Simulation summary

At the DFT (PBEsol) level, Al<sub>2</sub>AsBi (C222, orthorhombic) shows a bulk modulus B<sub>0</sub> of 56 GPa. At the MACE-MPA-0 (machine-learned potential) level, CaMg3H4P4 (P2) (remark: doubtful: it relaxed to a cell whose proportions differ from the given one's by over 8%) shows a bulk modulus B<sub>0</sub> of 22 GPa. At the DFT (PBEsol) level, IrCuAl4 (I422) shows a bulk modulus B<sub>0</sub> of 138 GPa. At the PET-OMat-S (machine-learned potential) level, Fe<sub>2</sub>Pd (Fd-3m, cubic) shows a bulk modulus B<sub>0</sub> of 146 GPa. According to Stillinger-Weber (force field), ordered CdS<sub>0.25</sub>Se<sub>0.5</sub>Te<sub>0.25</sub> (I-42m, tetragonal) has a bulk modulus B<sub>0</sub> of 52 GPa. At the DFT (PBEsol) level, Zr3IrAu2Zn3 (P-62m) shows a bulk modulus B<sub>0</sub> of 147 GPa. According to DFT (PBEsol), RbAgZnSe<sub>2</sub> (Cmme, orthorhombic) has a bulk modulus B<sub>0</sub> of 21 GPa. At the DFT (PBEsol) level, NaBaP (P4/nmm, tetragonal) shows a bulk modulus B<sub>0</sub> of 35 GPa.